Calculated properties

According to LC-ωPBE, Fr₄Mg₂SeS₃ (Cm) has a theoretical band gap Eg of 7.77 eV.
According to r²SCAN, an Ag_Ge center in Y₅Ge₃ (P6₃/mcm) (1-in-12 replacement) has an a of 8.509 Å, a length of lattice vector c of 6.461 Å, an average distance from the dopant site to its 11 nearest neighbors of 3.252 Å and a volume change per atom of 0.781 %.
According to r²SCAN, Ba₂LuBiO₆ (C2/m) has a theoretical largest energy gap near the Fermi level of 2.266 eV and a theoretical electronic gap between occupied and empty levels of 2.266 eV.
According to HSE, an As_P⁰ center (next to 4 In) in In₅GaP₂As₄ (P3m1) (36 atoms/cell) has a theoretical largest energy gap near the Fermi level of 0.448 eV and a theoretical electronic gap between occupied and empty levels of 0.448 eV.
According to PET-OMat-S (machine-learned potential), L21 ThAu₂In has a formation energy from the elements of -0.68 eV per atom.
At the SevenNet-l3i5 (machine-learned potential) level, a Ga_Ge center (next to 3 In) in Ba₃In₂Ge₄ (C2/m) (1-in-12 replacement) shows a substitution energy E_sub of 0.11 eV.
At the GGA-PBEsol level, Ru₃Ga (P6₃/mmc) (remark: doubtful: the cell is unstable against strain in DFT) shows a C44 of 39.11 GPa and a Poisson's ratio (Voigt–Reuss–Hill average) of 0.454.
According to GGA-PBEsol, Ba₂Ir₂BGe₂ (C2/m) has a bulk modulus K of 63 GPa.